First-principles data

[EAM (force field)] Ni7Au (Fm-3m) (remark: without LO-TO splitting): ω_max(Γ) = 290 cm⁻¹
[MACE-MPA-0 (machine-learned potential)] Mn5Co4Ni (P4/mmm): volume per atom = 12.0 Å³ per atom
[PET-OMat-S (machine-learned potential)] Zn4TeSe3 (P-43m): ΔHf = -0.64 eV per atom
[DFT (PBEsol)] MgLa2GeO6 (P4/mmm): electron band mass = 0.51 m₀
[BLYP] Ga2Al3N2As3 (Cm): DOS within ~0.2 eV of EF = 0.033 states/eV per atom
[SCAN] Pb2GeSiO8 (Pm), on the lattice of Sn2GeSiO8: calculated bandgap = 1.09 eV
[DFT (PBEsol)] MnFe2Ni3 (C2/m), -3% uniaxial strain along [100]: unit-cell parameter a = 12.41 Å, cell length b = 2.495 Å, lattice parameter c = 4.270 Å, ρ = 9.010 g/cm^3, nearest-neighbor distance averaged over all atoms = 2.414 Å, distance from nickel to the closest atom in its first coordination shell = 2.414 Å
[DFT (PBE)] Hg4SSeTe2 (Pm): volume per atom = 32.8 Å³ per atom
[DFT (PBEsol)] W3Ge2Si4 (Fmm2), -0.8% biaxial strain in the (010) plane: volume per atom = 13.7 Å³ per atom
[MACE-MPA-0 (machine-learned potential)] OsTeSe (Pmn2_1): G_VRH = 75.77 GPa, aggregate Young's modulus Y (VRH) = 194.6 GPa, Poisson's ratio νH in the Hill approximation = 0.284, longitudinal sound velocity vl (polycrystalline) = 4.919 km/s, isotropic aggregate VS = 2.700 km/s, Debye temperature (elastic) = 324.1 K
[DFT-LDA] Cs2O (cesium oxide) (Pnnm) (remark: doubtful: it includes the strain energy of another functional's geometry): relative energy E_rel (reference: R-3m structure) = 66.19 meV/atom
[DFT (PBE)] Ag3PS3 (R3c): harmonic mean of the directional hole effective masses = 0.670 m₀